Simulation summary

amorphous InGaZnO4 of low density (5.53 g/cm³), O atom (bonded to 1 In and 3 Zn; 2.58 Å from the defect) at an O vacancy holding one H (charge -1; as H on metal; the missing O was bonded to 1 Ga and 2 Zn; nearest metals Ga at 1.6 Å, Zn at 2.4 Å, Zn at 2.8 Å, Zn at 3.3 Å and Ga at 3.3 Å) by LAK on r2SCAN geometries (remark: such values missed their lab check; a learned potential made the glass; metals trap two of the electrons, and in HSE06 such forms are almost never as stable as charge +1; the sign means little, as η is near 1) => NQCC C_Q for ¹⁷O -3.63 MHz